| Formula | Space group | Functional | Calculated smallest direct gap [eV] |
|---|---|---|---|
| Cu5Rb3O4 | P-1, No. 2 | r2SCAN | 1.67 |